Calculated properties

Calculations on C12H14N6Ni (space group P-1, #2) with r2SCAN + SOC yield a r2SCAN gap with the coupling of 3.10 eV.
Calculations on InLi2Br3 (space group P-4m2, #115) with r2SCAN + SOC yield a r2SCAN gap with the coupling of 3.14 eV.
With r2SCAN + SOC, we obtain for Zn2BeCl6 (space group C2/c) a r2SCAN gap with the coupling of 5.18 eV.
With r2SCAN + SOC, we obtain for ThBaRb2O4 (space group P2/m, #10) a r2SCAN gap with the coupling of 3.08 eV.
Calculations on C8H6N6NiZn (space group C2/c, #15) with r2SCAN + SOC yield a r2SCAN gap with the coupling of 3.37 eV.
Calculations on BaBr4 (space group P-1, #2) with r2SCAN + SOC yield a r2SCAN gap with the coupling of 2.08 eV.
Calculations on Ca2YSbO6 (space group Pc) with r2SCAN + SOC yield a r2SCAN gap with the coupling of 4.73 eV.
Calculations on LiP4N7 (space group C2/c) with r2SCAN + SOC yield a r2SCAN gap with the coupling of 4.34 eV.
With r2SCAN + SOC, we obtain for VO2F (space group P212121, #19) a r2SCAN gap with the coupling of 2.41 eV.
Calculations on Co2K3H9 (space group P63/mmc, #194) with r2SCAN + SOC yield a r2SCAN gap with the coupling of 1.84 eV.
With r2SCAN + SOC, we obtain for MgS (space group Pmmn, #59) a r2SCAN gap with the coupling of 4.01 eV.
With r2SCAN + SOC, we obtain for C18H18O6Zn (space group C2, #5) a r2SCAN gap with the coupling of 2.94 eV.